Simulation summary

TaRu$_{2}$ (space group I4$_{1}$/amd, #141) by PET-OMat-S (machine-learned potential) => elastic constant C$_{44}$ 93.09 GPa, Hill-averaged Poisson ratio 0.349, polycrystalline longitudinal sound velocity 5.115 km s⁻¹, transverse sound velocity v$_{t}$ of the polycrystalline aggregate 2.466 km s⁻¹, Debye temperature derived from elastic moduli 332.8 K
VAu$_{6}$Cu (space group Pmmm, #47), neutral vanadium on the Cu site, simulation box of 32 atoms by r2SCAN => DOS within ~0.4 eV of E$_{F}$ 0.620 states/eV per atom, spin polarisation near the Fermi level 10.70 %, total spin magnetic moment of the cell 3.514 μ_B, largest on-site spin moment 2.819 μ_B